Formula, Space group, Theory, Remark, Result
Ga5As2PS3, Pmm2, r2SCAN + spin-orbit coupling, -, number density of carriers of each sign without doping at 900 K 2.5e+15 cm⁻³
ScTaCo2Sb2, Pmn21, r2SCAN + spin-orbit coupling, "The undoped crystal's own electrons and holes change the coefficient by 10 μV/K or more up to 10¹⁹ per cm³ at 900 K, and the second set's often at heavier doping and lower temperature too. Those values hang on the gap, and on giving electrons and holes the same relaxation time. HSE06 gives these bands a gap of 1.21 eV", number density of carriers of each sign without doping at 600 K 2.7e+16 cm⁻³; number density of carriers of each sign without doping at 900 K 1.3e+18 cm⁻³
AgGaTe2, P-4m2, r2SCAN + spin-orbit coupling, "The undoped crystal's own electrons and holes change the coefficient by 10 μV/K or more up to 10¹⁹ per cm³ at 300 K, up to 10¹⁹ at 600 K and up to 10²⁰ at 900 K, and the second set's often at heavier doping and lower temperature too. Those values, of which some even have their sign reversed, hang on the gap, and on giving electrons and holes the same relaxation time. r2SCAN usually makes a gap too narrow. HSE06 gives these bands a gap of 0.31 eV", number density of carriers of each sign without doping at 300 K 8.5e+17 cm⁻³; number density of carriers of each sign without doping at 600 K 6.9e+18 cm⁻³; number density of carriers of each sign without doping at 900 K 2.1e+19 cm⁻³
BiPSnSr2, "P2_1/m, #11", r2SCAN + spin-orbit coupling, "The undoped crystal's own electrons and holes change the coefficient by 10 μV/K or more up to 10¹⁹ per cm³ at 600 K and up to 10²⁰ at 900 K, and the second set's often at heavier doping and lower temperature too. Those values, of which some even have their sign reversed, hang on the gap, and on giving electrons and holes the same relaxation time. r2SCAN usually makes a gap too narrow. HSE06 gives these bands a gap of 0.40 eV", number density of carriers of each sign without doping at 300 K 1.9e+16 cm⁻³; number density of carriers of each sign without doping at 600 K 1.2e+18 cm⁻³; number density of carriers of each sign without doping at 900 K 7.2e+18 cm⁻³
N2SeTe2Y4, "C2/m, #12", r2SCAN + spin-orbit coupling, "The undoped crystal's own electrons and holes change the coefficient by 10 μV/K or more up to 10¹⁸ per cm³ at 600 K and up to 10¹⁹ at 900 K, and the second set's often at heavier doping and lower temperature too. Those values hang on the gap, and on giving electrons and holes the same relaxation time. r2SCAN usually makes a gap too narrow. HSE06 gives these bands a gap of 1.05 eV", number density of carriers of each sign without doping at 600 K 9.9e+16 cm⁻³; number density of carriers of each sign without doping at 900 K 2e+18 cm⁻³
arsenopyrite-type CoSb2, -, r2SCAN + spin-orbit coupling, "The undoped crystal's own electrons and holes change the coefficient by 10 μV/K or more up to 10²⁰ per cm³ at 300 K, up to 10²⁰ at 600 K and up to 10²¹ at 900 K, and the second set's often at heavier doping and lower temperature too. Those values, of which some even have their sign reversed, hang on the overlap, and on giving electrons and holes the same relaxation time. HSE06 gives these bands no gap", number density of carriers of each sign without doping at 300 K 1.3e+20 cm⁻³; number density of carriers of each sign without doping at 600 K 2.2e+20 cm⁻³; number density of carriers of each sign without doping at 900 K 3.5e+20 cm⁻³
O5PdSe2, "C2/c, #15", r2SCAN + spin-orbit coupling, "The undoped crystal's own electrons and holes change the coefficient by 10 μV/K or more up to 10¹⁸ per cm³ at 900 K, and the second set's often at heavier doping and lower temperature too. Those values hang on the gap, and on giving electrons and holes the same relaxation time. r2SCAN usually makes a gap too narrow. HSE06 gives these bands a gap of 2.84 eV", number density of carriers of each sign without doping at 600 K 5.6e+15 cm⁻³; number density of carriers of each sign without doping at 900 K 4.6e+17 cm⁻³
InScSe2, "R-3m, #166", r2SCAN + spin-orbit coupling, "The undoped crystal's own electrons and holes change the coefficient by 10 μV/K or more up to 10¹⁹ per cm³ at 600 K and up to 10¹⁹ at 900 K, and the second set's often at heavier doping and lower temperature too. Those values hang on the gap, and on giving electrons and holes the same relaxation time. r2SCAN usually makes a gap too narrow. HSE06 gives these bands a gap of 0.44 eV", number density of carriers of each sign without doping at 300 K 1.7e+17 cm⁻³; number density of carriers of each sign without doping at 600 K 5.3e+18 cm⁻³; number density of carriers of each sign without doping at 900 K 2.1e+19 cm⁻³